{"formula": "hexagonal InAcSi", "sg": "P6̄m2, no. 187", "case": "(112̄0) surface plane", "xc": "r²SCAN", "work function [eV]": 3.6}